Calculated properties

- protonolysis reaction InCl3(g) + CH3CH2OH(g) → In(CH3CH2O)Cl2(g) + HCl(g): r2SCAN-D4//ωB97X-D3(BJ) molar reaction enthalpy ΔrH at T = 298 K 72.5 kJ/mol
- H-passivated Si(100) (2×1), one H per dimer atom, after 6.8 per nm² of H-to-F exchange, one impact of a neutral 25 eV Ar atom, normal incidence, aimed 0.1 Å from the highest Si atom, on a line passing 0.59 Å from an F 1.5 Å above the top and 0.10 Å from an Si at the top, slab at 0 K, depths below the host's highest atom, negative above it: r2SCAN molecular dynamics (remark: one trajectory, not a mean) projectile kinetic energy at 42.3 fs 4.29 eV, projectile kinetic energy at 61.7 fs 0.87 eV, projectile kinetic energy at 101.8 fs 0.38 eV, projectile kinetic energy at 141.9 fs 0.52 eV, projectile kinetic energy at 210.9 fs 0.79 eV, projectile kinetic energy at 243.9 fs 0.79 eV
- H2 adsorbed on the mixed aluminum/iridium-terminated (110) face of IrAl already covered with 8.8 chlorine atoms per square nanometer, 1.02 nm² of surface per periodic cell: RPBE//rev-vdW-DF2 (remark: the same calculation in rev-vdW-DF2 missed its lab check on clean surfaces) binding energy to the surface (negative if bound) 0.00 eV
- aqueous cleavage of the Si-O bond of Si(OH)3-OSO2OH (a cluster model of SiO2 in sulfuric acid) by H2PO4⁻, 3 added explicit waters, c(etchant) = 1 mol/L, along the associative path: PBE0-D3(BJ)/SMD//B3LYP-D4 (remark: this method missed its lab check) Gibbs energy of activation at 25 °C taken as the largest increase from the reactants or any preceding minimum 31.9 kJ/mol, per-bond log10 TST rate (rate in s⁻¹) for 1 M etchant at T = 25 °C 7.2